Computed values

Compound, Symmetry, System, Theory, Remark, Highest optical phonon frequency at Γ [cm⁻¹]
monoclinic ScPS2, Cm, -, r²SCAN, without LO-TO splitting, 462
monoclinic La2HfZrO7 (lanthanum hafnium zirconium oxide), Cm, P = 5 GPa, GGA-PBEsol, without LO-TO splitting, 659
trigonal Sn7Ge3PbSi, P3m1, P = 4.5 GPa, PET-OMat-S (machine-learned potential), without LO-TO splitting, 325
Mg4SSe3, Pmmm, -, SevenNet-0 (machine-learned potential), without LO-TO splitting, 270
D019 Co3W, -, -3% isotropic strain within the (10-10) plane, GGA-PBEsol, without LO-TO splitting, 354
tetragonal B2NP, P-4m2, -, PET-OMat-S (machine-learned potential), without LO-TO splitting, 945
PtAl5, P-3m1, -, LDA, without LO-TO splitting, 360
tetragonal MoPt2Au intermetallic, P4/mmm, -, HSE12s, without LO-TO splitting, 232
W2VSi2Ge, Cmmm, -, GGA-PBEsol, without LO-TO splitting, 417
trigonal RhPt2Ge2 (rhodium platinum germanide), P-3m1, -, GGA-PBEsol, without LO-TO splitting, 238
tetragonal AlBN2, P-4m2, -, GGA-PBEsol, without LO-TO splitting, 1063
Pb2GeSiS8, C2/m, -, GGA-PBEsol, without LO-TO splitting, 404